First-principles data

[N12-SX] orthorhombic Zr2ZnAl in Cmmm, orthorhombic: calculated band gap Eg = 0.00 eV